Calculated properties

Task: estimate the r²SCAN result for the (110) GaAlBi2 surface (I-42d, #122) (4.5 Å slab).
Answer: mean distance to the closest neighbouring atom 2.710 Å, vertical distance between the film's topmost and bottommost nuclei 2.892 Å and shortest nearest-neighbor distance 2.706 Å

Task: estimate the PET-OMat-S (machine-learned potential) result for Mg2HgZnS4 (I-42m, #121).
Answer: E_form -0.9 eV atom⁻¹

Task: estimate the PBEsol result for Mg2Zn5O7 (Immm, #71).
Answer: Hill shear modulus 80.12 GPa, Young's modulus (Voigt–Reuss–Hill average) 209.0 GPa and polycrystalline Poisson's ratio ν (Hill average) 0.304

Task: estimate the r2SCAN+rVV10 result for Mo2RhNi (P4/mmm, #123).
Answer: calculated electronic band gap 0.0 eV

Q: What does PBEsol give for BaRh2In (R-3m, #166)?
A: The elastic stiffness constant C13 is 19.70 GPa, the elastic stiffness constant C33 is 85.59 GPa, the elastic stiffness constant C44 is 11.99 GPa, the polycrystalline Poisson's ratio ν (Hill average) is 0.321, the aggregate compressional wave velocity VP is 3.730 km/s and the transverse sound velocity vt of the polycrystalline aggregate is 1.914 km/s.

Q: What does PBEsol give for a neutral v_S center (site 1 of 4) in kingstonite (Rh3S4) (supercell size: 42 atoms)?
A: The electronic density of states near the Fermi level (within about 0.4 eV) is 0.302 states/eV per atom.

Q: What does v2-sregTM give for HfTeSCl2 (Cm)?
A: The energy at which optical absorption first reaches 10 per micrometre is 1.871 eV, the reflectance (589 nm) is 26.94 %, the refractive index at 589 nm is 2.894, the extinction coefficient at 589 nm is 0.826, the refractive index at 193 nm is 2.047 and the extinction coefficient at 193 nm is 1.141.

Task: estimate the PBEsol result for the (010) surface of TaVWSi6 (Fmm2) (11.9 Å film).
Answer: electronic density of states near the Fermi level (within about 0.2 eV) 0.534 states/eV per atom